Simulation summary

When an O atom (bonded to 3 In and 1 Ga; 3.47 Å from the defect) at interstitial H (charge +1; as a hydroxyl; nearest metals In at 2.5 Å, In at 2.7 Å, Ga at 2.7 Å, Ga at 2.9 Å and In at 3.1 Å) in a-InGaZnO4 is calculated with DFT (r2SCAN) (remark: such values missed their lab check; a learned potential made the glass), the ¹⁷O quadrupolar coupling constant C_Q is -2.48 MHz and the EFG asymmetry parameter η is 0.71.